Computed values

r²SCAN+rVV10 run on C7H6K3N3O4PbS3 (P21/m) finished: K 3p PDOS per atom integrated over occupied states = 6.0, occupied K 3p band centre relative to the VBM = -11.97 eV, Pb 6s PDOS per atom integrated over occupied states = 1.9, occupied Pb 6s band centre relative to the VBM = -5.81 eV, Pb 6p PDOS per atom integrated over occupied states = 1.0, occupied Pb 6p band centre relative to the VBM = -2.89 eV
r²SCAN run on MgCuAl2 (Cmcm) finished: Cu 3d PDOS per atom integrated over occupied states = 9.7, centre of gravity of the occupied Cu 3d states with respect to the Fermi energy = -4.13 eV, Al 3p PDOS per atom integrated over occupied states = 2.7, centre of gravity of the occupied Al 3p states with respect to the Fermi energy = -3.51 eV
r²SCAN run on Ir2RuLa6 (P21/c) finished: La 5d PDOS per atom integrated over occupied states = 2.1, centre of gravity of the occupied La 5d states with respect to the Fermi energy = -1.92 eV, La 4f PDOS per atom integrated over occupied states = 0.2, centre of gravity of the occupied La 4f states with respect to the Fermi energy = -1.98 eV, Ru 4d PDOS per atom integrated over occupied states = 7.4, centre of gravity of the occupied Ru 4d states with respect to the Fermi energy = -2.14 eV
r²SCAN run on Pr4(SeO3)2(SeO4)F6 (C2/c) finished: F 2p PDOS per atom integrated over occupied states = 5.5, occupied F 2p band centre relative to the VBM = -3.11 eV
r²SCAN run on SnInIr2Mg4 (P-6m2) finished: Sn 5s PDOS per atom integrated over occupied states = 1.6, centre of gravity of the occupied Sn 5s states with respect to the Fermi energy = -8.03 eV, Sn 5p PDOS per atom integrated over occupied states = 3.3, centre of gravity of the occupied Sn 5p states with respect to the Fermi energy = -3.41 eV
r²SCAN run on Ta2AmBa3O9 (P-3m1) finished: Ta 5d PDOS per atom integrated over occupied states = 2.4, centre of gravity of the occupied Ta 5d states with respect to the Fermi energy = -6.80 eV, O 2p PDOS per atom integrated over occupied states = 5.0, centre of gravity of the occupied O 2p states with respect to the Fermi energy = -5.51 eV
r²SCAN run on IrLa2Si (P21/m) finished: Si 3p PDOS per atom integrated over occupied states = 2.9, centre of gravity of the occupied Si 3p states with respect to the Fermi energy = -2.63 eV
r²SCAN+rVV10 run on Rb3Ce2PaS6 (C2/m) finished: Pa 5f PDOS per atom integrated over occupied states = 1.9, centre of gravity of the occupied Pa 5f states with respect to the Fermi energy = -1.44 eV, S 3p PDOS per atom integrated over occupied states = 4.8, centre of gravity of the occupied S 3p states with respect to the Fermi energy = -4.12 eV
r²SCAN run on ZnAl2SeS3 (P1) finished: Zn 3d PDOS per atom integrated over occupied states = 10, occupied Zn 3d band centre relative to the VBM = -6.04 eV, Al 3p PDOS per atom integrated over occupied states = 1.6, Se 4p PDOS per atom integrated over occupied states = 4.7, occupied Se 4p band centre relative to the VBM = -1.87 eV, S 3p PDOS per atom integrated over occupied states = 4.9
r²SCAN+U run on NpNaP2O7 (C2) finished: Np 6d PDOS per atom integrated over occupied states = 1.1, occupied Np 6d band centre relative to the VBM = -6.24 eV, Np 5f PDOS per atom integrated over occupied states = 4.2, occupied Np 5f band centre relative to the VBM = -0.19 eV, P 3p PDOS per atom integrated over occupied states = 0.9, occupied P 3p band centre relative to the VBM = -7.51 eV
r²SCAN run on Pd5Rh4Ge4 (I4/m) finished: Ge 4p PDOS per atom integrated over occupied states = 2.6, centre of gravity of the occupied Ge 4p states with respect to the Fermi energy = -4.40 eV
r²SCAN+U+rVV10 run on iron(II) bromide (C2/m) finished: Fe 3d PDOS per atom integrated over occupied states = 6.2, occupied Fe 3d band centre relative to the VBM = -3.55 eV, Br 4p PDOS per atom integrated over occupied states = 5.5, occupied Br 4p band centre relative to the VBM = -2.18 eV
r²SCAN run on Sn3Ca2O8 (C2/m) finished: Sn 5s PDOS per atom integrated over occupied states = 0.7, occupied Sn 5s band centre relative to the VBM = -5.72 eV, Sn 5p PDOS per atom integrated over occupied states = 0.9, occupied Sn 5p band centre relative to the VBM = -3.17 eV, O 2p PDOS per atom integrated over occupied states = 5.1, occupied O 2p band centre relative to the VBM = -1.67 eV
r²SCAN run on Cu4Pt3 (Imm2) finished: Pt 5d PDOS per atom integrated over occupied states = 9.1, centre of gravity of the occupied Pt 5d states with respect to the Fermi energy = -3.18 eV, Cu 3d PDOS per atom integrated over occupied states = 9.8, centre of gravity of the occupied Cu 3d states with respect to the Fermi energy = -2.56 eV
r²SCAN run on Eu2BN2Br (R-3m) finished: Eu 5d PDOS per atom integrated over occupied states = 1.0, occupied Eu 5d band centre relative to the VBM = -5.18 eV, Eu 4f PDOS per atom integrated over occupied states = 6.9, occupied Eu 4f band centre relative to the VBM = -0.21 eV, B 2p PDOS per atom integrated over occupied states = 1.4, occupied B 2p band centre relative to the VBM = -5.45 eV
r²SCAN run on GaNi9As2 (P4/mmm) finished: Ni 3d PDOS per atom integrated over occupied states = 8.9, centre of gravity of the occupied Ni 3d states with respect to the Fermi energy = -2.09 eV, Ga 4s PDOS per atom integrated over occupied states = 1.3, centre of gravity of the occupied Ga 4s states with respect to the Fermi energy = -7.71 eV, Ga 4p PDOS per atom integrated over occupied states = 2.5, centre of gravity of the occupied Ga 4p states with respect to the Fermi energy = -4.45 eV
r²SCAN run on Mn5MoNb4 (P4/mmm) finished: Nb 4d PDOS per atom integrated over occupied states = 4.3, centre of gravity of the occupied Nb 4d states with respect to the Fermi energy = -2.68 eV, Mo 4d PDOS per atom integrated over occupied states = 5.3, centre of gravity of the occupied Mo 4d states with respect to the Fermi energy = -2.63 eV, Mn 3d PDOS per atom integrated over occupied states = 5.8, centre of gravity of the occupied Mn 3d states with respect to the Fermi energy = -2.13 eV
r²SCAN run on NiCuP (F-43m) finished: Ni 3d PDOS per atom integrated over occupied states = 8.9, centre of gravity of the occupied Ni 3d states with respect to the Fermi energy = -2.18 eV, Cu 3d PDOS per atom integrated over occupied states = 9.6, centre of gravity of the occupied Cu 3d states with respect to the Fermi energy = -3.81 eV, P 3p PDOS per atom integrated over occupied states = 4.1, centre of gravity of the occupied P 3p states with respect to the Fermi energy = -5.19 eV
r²SCAN run on Ga2RuCa (Pnma) finished: Ru 4d PDOS per atom integrated over occupied states = 7.7, centre of gravity of the occupied Ru 4d states with respect to the Fermi energy = -1.93 eV, Ga 4s PDOS per atom integrated over occupied states = 1.2, centre of gravity of the occupied Ga 4s states with respect to the Fermi energy = -6.63 eV, Ga 4p PDOS per atom integrated over occupied states = 2.3, centre of gravity of the occupied Ga 4p states with respect to the Fermi energy = -2.86 eV
r²SCAN run on LaTeF (P-6m2) finished: La 5d PDOS per atom integrated over occupied states = 1.5, occupied La 5d band centre relative to the VBM = -3.43 eV, La 4f PDOS per atom integrated over occupied states = 0.2, occupied La 4f band centre relative to the VBM = -2.56 eV, Te 5s PDOS per atom integrated over occupied states = 1.7, occupied Te 5s band centre relative to the VBM = -10.14 eV
r²SCAN run on Sn2Au2Ba3 (C2/m) finished: Sn 5p PDOS per atom integrated over occupied states = 3.6, centre of gravity of the occupied Sn 5p states with respect to the Fermi energy = -1.47 eV
r²SCAN run on Nb2NiPd9 (P4/mmm) finished: Nb 4d PDOS per atom integrated over occupied states = 4.0, centre of gravity of the occupied Nb 4d states with respect to the Fermi energy = -3.57 eV, Ni 3d PDOS per atom integrated over occupied states = 8.7, centre of gravity of the occupied Ni 3d states with respect to the Fermi energy = -2.10 eV, Pd 4d PDOS per atom integrated over occupied states = 9.2, centre of gravity of the occupied Pd 4d states with respect to the Fermi energy = -3.51 eV
r²SCAN+rVV10 run on SnSr3Cl8 (I4/mmm) finished: Sn 5s PDOS per atom integrated over occupied states = 2.0, occupied Sn 5s band centre relative to the VBM = -4.33 eV, Sn 5p PDOS per atom integrated over occupied states = 1.2, Cl 3p PDOS per atom integrated over occupied states = 5.7, occupied Cl 3p band centre relative to the VBM = -2.11 eV
r²SCAN run on AgPd3 (Cmmm) finished: Pd 4d PDOS per atom integrated over occupied states = 9.3, centre of gravity of the occupied Pd 4d states with respect to the Fermi energy = -2.25 eV, Ag 4d PDOS per atom integrated over occupied states = 9.8, centre of gravity of the occupied Ag 4d states with respect to the Fermi energy = -4.16 eV
r²SCAN+rVV10 run on YbFr2I4 (I4/mmm) finished: Yb 5d PDOS per atom integrated over occupied states = 1.6, Yb 4f PDOS per atom integrated over occupied states = 14, occupied Yb 4f band centre relative to the VBM = -0.07 eV, I 5p PDOS per atom integrated over occupied states = 5.5, occupied I 5p band centre relative to the VBM = -4.15 eV
r²SCAN run on NbMgYBaO6 (P1) finished: Ba 5p PDOS per atom integrated over occupied states = 5.9, occupied Ba 5p band centre relative to the VBM = -9.84 eV, Y 4d PDOS per atom integrated over occupied states = 1.2, occupied Y 4d band centre relative to the VBM = -2.36 eV, Nb 4d PDOS per atom integrated over occupied states = 2.6, occupied Nb 4d band centre relative to the VBM = -3.34 eV
r²SCAN run on MnMg2BaH8 (P-3m1) finished: Ba 5p PDOS per atom integrated over occupied states = 6.0, occupied Ba 5p band centre relative to the VBM = -12.99 eV, Mn 3d PDOS per atom integrated over occupied states = 6.2, occupied Mn 3d band centre relative to the VBM = -1.49 eV, H 1s PDOS per atom integrated over occupied states = 1.5, occupied H 1s band centre relative to the VBM = -3.77 eV
r²SCAN run on PdRhLaGe2 (P4/nmm) finished: Pd 4d PDOS per atom integrated over occupied states = 9.2, centre of gravity of the occupied Pd 4d states with respect to the Fermi energy = -3.84 eV, Ge 4s PDOS per atom integrated over occupied states = 1.4, centre of gravity of the occupied Ge 4s states with respect to the Fermi energy = -8.95 eV, Ge 4p PDOS per atom integrated over occupied states = 2.7, centre of gravity of the occupied Ge 4p states with respect to the Fermi energy = -3.36 eV
r²SCAN+U run on MnPdTeO6 (P-31c) finished: Te 5p PDOS per atom integrated over occupied states = 1.2, occupied Te 5p band centre relative to the VBM = -6.26 eV, O 2p PDOS per atom integrated over occupied states = 5.0, occupied O 2p band centre relative to the VBM = -3.57 eV
r²SCAN+rVV10 run on LaTl2RbCl6 (R3) finished: Rb 4p PDOS per atom integrated over occupied states = 6.0, occupied Rb 4p band centre relative to the VBM = -8.81 eV, Tl 6s PDOS per atom integrated over occupied states = 2.0, occupied Tl 6s band centre relative to the VBM = -2.74 eV, Tl 6p PDOS per atom integrated over occupied states = 0.7, La 5d PDOS per atom integrated over occupied states = 1.5
r²SCAN run on Ga4IrRh (I41/amd) finished: Rh 4d PDOS per atom integrated over occupied states = 8.5, centre of gravity of the occupied Rh 4d states with respect to the Fermi energy = -2.78 eV, Ir 5d PDOS per atom integrated over occupied states = 8.1, centre of gravity of the occupied Ir 5d states with respect to the Fermi energy = -2.99 eV, Ga 4s PDOS per atom integrated over occupied states = 1.1, centre of gravity of the occupied Ga 4s states with respect to the Fermi energy = -6.94 eV
r²SCAN run on Sc8Si3Te4Se (R-3m) finished: Te 5p PDOS per atom integrated over occupied states = 4.7, centre of gravity of the occupied Te 5p states with respect to the Fermi energy = -3.84 eV, Se 4p PDOS per atom integrated over occupied states = 4.8, centre of gravity of the occupied Se 4p states with respect to the Fermi energy = -4.82 eV